DFT results

Compound, Symmetry, Functional, S-wave velocity of the polycrystalline material [km/s], Debye temperature Θ_D from the average sound velocity [K]
Sn2Se3S, R-3m, PBE, 1.990, 218.3
orthorhombic GaIn₄Sb₅, "Imm2, orthorhombic", PET-OMAD-S (machine-learned potential), 1.897, 195.7
LiAgPdH2, Cmcm, PET-MAD-S 1.6 (machine-learned potential), 1.757, 266.2
cubic Si₄GeC₃, "P4̄3m, cubic", PET-OMAD-S (machine-learned potential), 5.376, 760.9
Cs4SnPbCl12, P4/mmm, PET-OMAD-S (machine-learned potential), 1.267, 133.0
Pd8Sn3PbGe4, Cm, PET-OMAD-S (machine-learned potential), 1.930, 249.0
Ru2Rh4CoPtAl8, I4mm, PET-OMat-S (machine-learned potential), 3.447, 480.6
monoclinic GeSn₄SiN₈, "Pm, monoclinic", PBEsol, 2.762, 377.0